GaN(0001) with a Co overlayer by DFT-r2SCAN -> interfacial energy σ 2.28 J m⁻²
orthorhombic AgNiPtO4 in #74 by DFT-r2SCAN -> spin wave stiffness D 266 meV Å², exchange stiffness 1.3 pJ/m
monoclinic BaMg3TiN4 in #8, barium monovacancy (V_{Ba}), Δμ at the growth limit of lowest defect ΔHf by r2SCAN with HSE06 band edges -> formation energy at the VBM for charge state +2 3.71 eV
CoSi2(111)/Cu3Au(111) interface by r2SCAN+rVV10 -> Young contact angle θY 24 deg
monoclinic Cs3BP2 in #15, mobile holes (h⁺) by HSE06 + spin-orbit coupling -> maximum S²σ/τ at 600 K 16 ×10¹⁰ W/(m K² s), maximum S²σ/τ at 900 K 17 ×10¹⁰ W/(m K² s)
Ta2C(0001)/Cr(110) interface by r2SCAN+rVV10 -> Young contact angle θY 54 deg
Sc3GaO6 in R-3, N on O's site, site 18f at 0.03 0.21 0.4, in the growth that favours it most by r2SCAN with HSE06 band edges -> formation energy at the VBM for charge state +2 -0.31 eV
Fe2Co2Al7 in C2/m by r2SCAN + spin-orbit coupling -> orbital moment μL of Fe for b-axis magnetisation 0.045 μB, orbital magnetic moment of iron with spins along [1 0 0.31] 0.052 μB, orbital magnetic moment of cobalt with spins along [1 0 0.31] 0.040 μB
TiGeSe3 in P-1 by DFT-HSE06 -> theoretical minimum direct energy gap 1.46 eV
tetragonal zinc bromide in #142, oxygen substituting for bromine (O_{Br}), 16d site (0, 0.25, 0.0) by DFT-HSE06 -> donor level (0/+) above Ev 0.68 eV, donor ionization energy (0/+) 3.84 eV
tetragonal Ba4BiSbO in #107, CB electrons by HSE06 + spin-orbit coupling -> maximum S²σ/τ at 600 K 9.9 ×10¹⁰ W/(m K² s), maximum S²σ/τ at 900 K 23 ×10¹⁰ W/(m K² s)
tetragonal NiRh4CuGa2 in #123 by r2SCAN + spin-orbit coupling -> orbital magnetic moment of rhodium with spins along c 0.020 μB, orbital contribution to the Rh magnetic moment with spins oriented along the a axis 0.021 μB
amorphous Mo38Si31W18Ni13 by DFT-r2SCAN (remark: a learned potential made the glass) -> Young's modulus (Y) 189.401 GPa
orthorhombic NiRh3Zn2 in #65 by r2SCAN + spin-orbit coupling -> magneto-crystalline anisotropy energy density K_MCA 0.29 MJ/m³, MAE 0.14 meV per magnetic atom, μ₀H_K 2.1 T, magnetic hardness parameter κ 1.70, theoretical maximum energy product 25 kJ/m³
orthorhombic La3GaO6 in #36, lanthanum-on-gallium antisite (La_{Ga}) by r2SCAN with HSE06 band edges -> transition level (4−/2−) below Ec 0.79 eV
monoclinic LaBi3S6 in #11 by HSE06 + spin-orbit coupling -> thermoelectric power of the undoped crystal at 600 K with density-of-states scattering -780 μV/K
tetragonal Y2Pd2In in #127, neutral indium monovacancy (V_{In}), in the indium-rich limit by DFT-r2SCAN (remark: ends as Pd on In's site beside a vacancy of Pd) -> total magnetic moment change ΔM 0.0 μB
trigonal Sb4SiTe7 in #164 by HSE06 + spin-orbit coupling -> undoped electrical conductivity over relaxation time along the a axis at 900 K 3.4 ×10¹⁸ per Ω m s, σc/τ (undoped, 300 K) 0.014 ×10¹⁸ per Ω m s, σc/τ (undoped, 600 K) 0.20 ×10¹⁸ per Ω m s
Gd2Zn(SO4)2(TeO3)2 in P-1, at 300 K by DFT-r2SCAN -> κL,a 2.5 W/m·K, lattice contribution to the b-axis thermal conductivity 1.8 W/m·K, lattice part of the thermal conductivity along c 1.8 W/m·K
filled skutterudite CeFe4P12 in Im-3, on the r2SCAN structure by G0W0@PBE -> theoretical minimum direct energy gap 0.66 eV [measured: optical gap 0.23 eV (filled skutterudite, optical)]
monoclinic Ag4AuZn10 in #12 by DFT-r2SCAN -> Au-site Vzz 17.9 ×10²¹ V/m², asymmetry parameter η of the Au EFG tensor 0.22, magnitude of e²qQ/h at the Au site 237 MHz, highest NQR transition frequency for Au 119 MHz
orthorhombic RhPt3In in #63 by DFT-r2SCAN -> Rh-site Vzz -1.47 ×10²¹ V/m²
triclinic Ge7Si25 in #1 by HSE06 + spin-orbit coupling -> intrinsic Seebeck coefficient at 900 K -30 μV/K
triclinic Cu2AuF8 in #2 by r2SCAN+U+rVV10 -> μ0M 0.25 T, degree of spin polarisation at the Fermi energy -100 %
monoclinic Na2BiCl6 in #12 by r2SCAN+rVV10 -> n(Bi 6s) per atom summed over filled states 1.8, DOS-weighted average of E − E_VBM over occupied Bi 6s states -9.84 eV, n(Bi 6p) per atom summed over filled states 1.9, n(Cl 3p) per atom summed over filled states 5.5, DOS-weighted average of E − E_VBM over occupied Cl 3p states -1.78 eV
Pb0.636Sn0.364S in #225, substitutionally disordered alloy by DFT-HSE06 -> theoretical electronic band gap 0.6 eV
monoclinic Ba2BiSbO6, cobalt substituting for antimony (Co_{Sb}), Δμ at the growth limit of lowest defect ΔHf by r2SCAN with HSE06 band edges (remark: further charges may be stable) -> formation energy at the VBM for charge state 0 1.04 eV, formation energy at the VBM for charge state -1 1.84 eV
Sr2Sb2O2Se3 in C2/m, Te on Sb's site by DFT-HSE06 (remark: By its imaginary polar vibration the perfect crystal would distort at 0 K, and these numbers are for the undistorted form) -> transition level (−/+) above Ev 0.40 eV, transition level (−/+) below Ec 0.76 eV
rhombohedral beryllium sulfide in #160 by DFT-r2SCAN -> Fröhlich coupling constant α for electrons 0.639, electron polaron binding energy Ep 54 meV
trigonal CaMnRuO6 in #149 by r2SCAN+U -> Ca c-axis RMS displacement at 298 K 0.081 angstrom, rms thermal displacement of Ca atoms normal to the c axis at 298 K 0.096 angstrom, Mn c-axis RMS displacement at 298 K 0.086 angstrom, rms thermal displacement of Mn atoms normal to the c axis at 298 K 0.074 angstrom, Ru c-axis RMS displacement at 298 K 0.079 angstrom, rms thermal displacement of Ru atoms normal to the c axis at 298 K 0.072 angstrom
monoclinic K2ScCrS4 in #10 by r2SCAN + spin-orbit coupling -> magneto-crystalline anisotropy energy density K_MCA 0.010 MJ/m³, MAE 0.011 meV per magnetic atom
tetragonal Co4Ir in #87, Ir-193 Mossbauer data by DFT-r2SCAN -> electric quadrupole splitting at the iridium nucleus 0.22 mm/s, Ir-site Vzz 1.42 ×10²¹ V/m², asymmetry parameter η of the Ir EFG tensor 0.00